InGa$_{2}$AsSb$_{2}$ (Cm, No. 8) by M06 -> calculated energy gap 0.58 eV
NbZrTi2N4 (Pmm2) by PBEsol -> elastic Debye temperature θ$_{D}$ 718.0 K
ordered Mg$_{0.5}$Cd$_{1.5}$Pd$_{3}$Si (R3m, No. 160) by PBEsol -> isotropic aggregate V$_{S}$ 2.496 km s⁻¹, elastic Debye temperature θ$_{D}$ 330.5 K
ordered In$_{0.5}$Ga$_{0.5}$P$_{0.25}$As$_{0.75}$ (Pmm2, No. 25) by PBEsol+D3(BJ) -> volume per atom 23.9 Å³ per atom
ScVO$_{3}$ (R3c, No. 161) by PBEsol -> volume per atom 10.5 Å³ per atom
MgAg$_{2}$SiSe$_{2}$S$_{2}$ (Pc, No. 7) by r2SCAN -> longitudinal sound velocity v$_{l}$ (polycrystalline) 4.143 km s⁻¹, isotropic aggregate V$_{S}$ 1.907 km s⁻¹, elastic Debye temperature θ$_{D}$ 224.1 K
GaAlNP (P3m1, No. 156) by MACE-MPA-0+D3(BJ) (machine-learned potential) -> volume per atom 15.3 Å³ per atom
V$_{2}$NbNi (P4/mmm, No. 123) by PBEsol (remark: without LO-TO splitting) -> maximum zone-center phonon frequency (no LO-TO splitting) 254 1/cm
ZrPdGe (P$\bar{6}$m2, No. 187) by PBEsol -> formation energy from the elements -0.88 eV per atom
Sc$_{6}$Al$_{2}$CO (Fm$\bar{3}$m, No. 225) by r2SCAN -> a-axis lattice constant 8.869 Å, density 3.349 g/cc, mean NN distance 2.396 Å
Nb$_{2}$Pt$_{3}$Zn (P4/mmm, No. 123) by r²SCAN+SOC -> volume per atom 15.5 Å³ per atom
Ga$_{2}$AlAs$_{3}$ (I$\bar{4}$m2, No. 119) by evGW0@r²SCAN -> calculated E$_{g}$^dir 2.004 eV
GeBiTe$_{3}$ (P$\bar{3}$1m, No. 162) by HSE06+D3(BJ) -> calculated energy gap 0.82 eV
Ba$_{3}$CaSbTe$_{2}$Cl (Immm, No. 71) by r²SCAN+D4 (remark: doubtful: it includes the strain energy of another functional's geometry) -> formation energy from the elements -1.93 eV per atom
TiZrAg (I4mm, No. 107) by r²SCAN+SOC -> formation energy from the elements -0.06 eV per atom
Al3Cu3NbTa (P4mm), +3% equibiaxial strain in (001), other strain components zero by r2SCAN -> electronic density of states near the Fermi level (within about 0.2 eV) 0.508 states/eV per atom, strain energy 25.70 meV per atom, avg. in-plane stress (+ = tension) 8.705 GPa
wurtsalt ZnZrN$_{2}$, -1.5% biaxial strain in the (0001) plane by SCAN -> strain energy 8.266 meV per atom, avg. in-plane stress (+ = tension) -7.012 GPa
MoNiAl$_{2}$ (Fm$\bar{3}$m, No. 225) by HSE06 (remark: without LO-TO splitting) -> maximum zone-center phonon frequency (no LO-TO splitting) 331 1/cm
ordered Al$_{0.5}$Ga$_{0.5}$VO$_{4}$ (Cm, No. 8) by PBEsol -> formation energy from the elements -2.42 eV per atom
Nb2WMo9 (Immm) by r²SCAN-L -> electronic density of states near the Fermi level (within about 0.4 eV) 0.566 states/eV per atom
ordered Ga$_{0.2}$In$_{0.8}$As$_{0.6}$P$_{0.4}$ (R3m, No. 160), at 1 GPa by PBE0 -> calculated energy gap 1.21 eV
MoPbO$_{4}$ (P2$_{1}$3, No. 198) by DD-RSH-CAM -> calculated energy gap 6.60 eV
Ba$_{2}$InAlO$_{5}$ (Imma, No. 74) by SCAN+rVV10 (remark: doubtful: it includes the strain energy of another functional's geometry) -> formation energy from the elements -2.92 eV per atom
Fe3Al2Si (P-3m1) by PBEsol -> formation energy from the elements -0.49 eV per atom